Simulation summary

r2SCAN+rVV10//rev-vdW-DF2 gives 1,3-cyclohexadiene on Ir(100) (1.19 nm² cell, chd: 1,3-cyclohexadiene) (remark: not checked against measurements; at best metastable in rev-vdW-DF2; a forced packing, past saturation) a mean adsorption energy per adsorbate (negative if bound) (4.2 per nm²) of -1.60 eV and a mean adsorption energy per adsorbate (negative if bound) (5.0 per nm²) of -0.85 eV.
rev-vdW-DF2 gives an adlayer of vtms on Al/Cu-terminated θ-CuAl2(101) (1.41 nm² cell, vtms: vinyltrimethylsilane, SiC5H12) (remark: not checked against measurements; a forced packing, past saturation) a mean adsorption energy per adsorbate (negative if bound) (3.6 per nm²) of -0.44 eV.
optB88-vdW//rev-vdW-DF2 gives NO-covered Al-terminated Ni₂Al₃(10-11) (slab cell with a surface area of 1.21 nm²) (remark: not checked against measurements; the surface itself rearranges) a mean adsorption energy per adsorbate (negative if bound) (9.9 per nm²) of -3.56 eV and a mean adsorption energy per adsorbate (negative if bound) (10.8 per nm²) of -3.34 eV.
r2SCAN+rVV10//rev-vdW-DF2 gives an adlayer of NO on Rh(100) (1.16 nm² cell) a mean adsorption energy per adsorbate (negative if bound) (0.9 per nm²) of -2.83 eV, a mean adsorption energy per adsorbate (negative if bound) (3.4 per nm²) of -2.85 eV, a mean adsorption energy per adsorbate (negative if bound) (5.2 per nm²) of -2.78 eV, a mean adsorption energy per adsorbate (negative if bound) (6.9 per nm²) of -2.77 eV, a mean adsorption energy per adsorbate (negative if bound) (8.6 per nm²) of -2.74 eV and a mean adsorption energy per adsorbate (negative if bound) (10.3 per nm²) of -2.67 eV.